Computed values

Nb2O3I4 (C2/c) by r²SCAN → r2SCAN-calculated ε_inf 6.00